| compound | symmetry | functional | remark | energy of mixing from Cd2Hg3ZnTe6 and Mg2Hg3ZnTe6 in the Cm structure [meV/atom] |
|---|---|---|---|---|
| MgCdHg3ZnTe6 | P1 | DFT-r2SCAN | doubtful: it includes the strain energy of another functional's geometry | 0.438 |